First-principles data

With PBEsol+U, we obtain for a Mn_Cu center in stannite-type Cu2CdSnTe4 (25% Mn) (remark: doubtful: the moment doesn't fit the electron count, so bands are partly filled on this k-mesh) a net spin magnetic moment per cell of 4.36 Bohr magnetons and a highest spin magnetic moment among all atomic sites of 4.474 Bohr magnetons.
Calculations on a S_I center in MgH4O2I2 [C2/m] (1 in 6) with PBEsol yield a net spin magnetic moment per cell of 1 Bohr magnetons and a highest spin magnetic moment among all atomic sites of 0.629 Bohr magnetons.
With r2SCAN, we obtain for In substituting for Ge (site 3 of 3) in PbGe4O9 [C2] (1 in 8) a net spin magnetic moment per cell of 1 Bohr magnetons and a highest spin magnetic moment among all atomic sites of 0.146 Bohr magnetons.
Calculations on a Si_Ga center in In3GaAl4P8 [P3m1] (1 in 4) with PBEsol (remark: doubtful) yield a net spin magnetic moment per cell of 0.333 Bohr magnetons and a highest spin magnetic moment among all atomic sites of 0.039 Bohr magnetons.
Calculations on an O_i[0] center in TlGeVCl6 [P312] (27-atom cell) with GAM yield a net spin magnetic moment per cell of 3.999 Bohr magnetons and a highest spin magnetic moment among all atomic sites of 1.797 Bohr magnetons.
With rVV10, we obtain for Ga substituting for Si in SiSSe [C2/m] (1 in 12) (remark: doubtful) a net spin magnetic moment per cell of 0.203 Bohr magnetons and a highest spin magnetic moment among all atomic sites of 0.035 Bohr magnetons.
Calculations on a W_Ni center in L12 MnNi3 [Pm-3m] (1 in 24) with r2SCAN (remark: doubtful) yield a net spin magnetic moment per cell of 40.63 Bohr magnetons.
With HSE06, we obtain for a Cl_O center in double perovskite barium dysprosium niobate (16.7% Cl) a net spin magnetic moment per cell of 4 Bohr magnetons and a highest spin magnetic moment among all atomic sites of 4.861 Bohr magnetons.
With r2SCAN, we obtain for a Se_Br center (3-fold site) in KBr2Cl [Cm] (1 in 16) a net spin magnetic moment per cell of 1 Bohr magnetons and a highest spin magnetic moment among all atomic sites of 0.458 Bohr magnetons.
Calculations on Sb substituting for Se (site 2 of 3) in Ba6SSe5 [C2/m] (1 in 20) with HSE06 yield a net spin magnetic moment per cell of 1 Bohr magnetons and a highest spin magnetic moment among all atomic sites of 0.594 Bohr magnetons.
Calculations on Al substituting for Zn in ZnO2 [Pa-3] (1 in 16) with r2SCAN yield a net spin magnetic moment per cell of 1 Bohr magnetons and a highest spin magnetic moment among all atomic sites of 0.060 Bohr magnetons.
Calculations on Hg substituting for Al in AgZn2AlS4 [I-42m] (1 in 4) with HISS (remark: doubtful) yield a net spin magnetic moment per cell of 1 Bohr magnetons.
With HSE06, we obtain for a Ni_Zn center in zinc-blende ZnSe [F-43m] (25% Ni) a net spin magnetic moment per cell of 1.999 Bohr magnetons.
Calculations on an In_Mg center (site 2 of 2) in Mg2CdZn3Te6 [P1] (1 in 4) with r2SCAN (remark: doubtful) yield a net spin magnetic moment per cell of 0.333 Bohr magnetons and a highest spin magnetic moment among all atomic sites of 0.079 Bohr magnetons.
With r2SCAN+rVV10, we obtain for Sn substituting for As in CoAsO4 [Imma] (1 in 4) a net spin magnetic moment per cell of 1 Bohr magnetons and a highest spin magnetic moment among all atomic sites of 0.177 Bohr magnetons.
With r2SCAN, we obtain for a Co_Zr[0] center in Zr4Co7Ge6 [Im-3m] (34-atom cell) (remark: doubtful) a net spin magnetic moment per cell of 12.94 Bohr magnetons.